Calculations on a surface O atom (bonded to 2 Si; 2.2 Å below the surface's top heavy atom; one of 14 alike) of bare α-quartz SiO2(0001), closed by siloxane bridges with r2SCAN on r2SCAN+rVV10 geometries yield a ground-state Bader charge of O of -1.62 e, a Bader charge of O with the core hole (hole charge included) of -0.91 e and a highest minus lowest initial-state O 1s core-level shift (CLS) among like atoms of 0.10 eV.
With scalar-relativistic r2SCAN, we obtain for an isolated pair of neutral Na and Cr atoms (lowest electronic state found) an energy of the highest occupied orbital at an internuclear distance of 0.45 Å of -4.22 eV, an energy of the highest occupied orbital at an internuclear distance of 0.5 Å of -4.54 eV, an energy of the highest occupied orbital at an internuclear distance of 0.6 Å of -4.68 eV, an energy of the highest occupied orbital at an internuclear distance of 0.7 Å of -4.56 eV, an energy of the highest occupied orbital at an internuclear distance of 0.8 Å of -4.29 eV and an energy of the highest occupied orbital at an internuclear distance of 0.9 Å of -4.24 eV.
Calculations on an O atom (bonded to 3 In and 1 Zn; 2.75 Å from the defect) at an O vacancy (charge +2; the missing O was bonded to 3 In and 1 Zn; nearest metals Zn at 1.7 Å, In at 2.2 Å, In at 2.3 Å, Ga at 3.1 Å and Ga at 3.3 Å) in InGaZnO4 in the amorphous phase with r²SCAN (remark: such values missed their lab check; a learned potential made the glass; includes a lasting rearrangement of the glass) yield a nuclear quadrupole coupling constant C_Q of ¹⁷O of 3.29 MHz and a quadrupolar asymmetry of 0.74.
Calculations on the process Si(NH2)3(NHSiH3) + H2O → SiH3(NH2) + Si(OH)(NH2)3 in the aqueous phase (un-ionized molecules at 1 M in pure water, without explicit solvation) with PBE0-D3(BJ)/SMD//B3LYP-D4 (remark: checked against only a few measurements) yield a ΔG_rxn at 25 °C of -36.6 kJ mol⁻¹.
Calculations on bis(cyclopentadienyl)ruthenium adsorbed on amorphous Al2O3 with 7.2 OH/nm² (supercell area 1.11 nm², p_gas = 10 Pa) with transition-state theory on optB88-vdW//r2SCAN+rVV10 (remark: not checked against measurements; one patch of a glass that a learned potential made; the slab has a lower form) yield a common logarithm of the fraction of sites occupied by the intact molecule at equilibrium at 250 °C, disregarding reactions of -3.5.
Calculations on Cl-substituted RuAl(100) (Al-terminated, one Al → Cl, site depth 5.8 Å) with r2SCAN+rVV10 on rescaled rev-vdW-DF2 geometries (remark: the same calculation in rev-vdW-DF2 missed its lab check on pure metals) yield an E_sub (Cl from HCl(g) − ½H2(g), Al to Al(s)) of 5.26 eV.
Calculations on an O atom (bonded to Ru) of intact adsorbed RuO4 on O(2×2)/Ru(0001) surface with hcp-site O at 1/4 ML coverage (coverage 0.99 × 10¹⁴ cm⁻²) with RPBE ΔSCF on r2SCAN+rVV10 geometries (remark: its lab check passed, but had no case like this; partly dissociated, with a bond stretched by over 18%; at best metastable, as a reacted form is lower) yield an O 1s binding energy (referenced to the Fermi level, calibrated to one measured line) of 529.74 eV.
Calculations on lone niobium atom on a free-standing one-layer 1T-PtSe2 membrane with one missing Se atom in the top face (adsorbed from above, 47-atom sheet supercell) with HSE06+rVV10 on r2SCAN+rVV10 geometries yield an absolute HOMO level on the vacuum scale, atom side of -5.88 eV and a lowest unoccupied molecular orbital (LUMO) energy with respect to the vacuum on the atom's side of the sheet of -4.07 eV.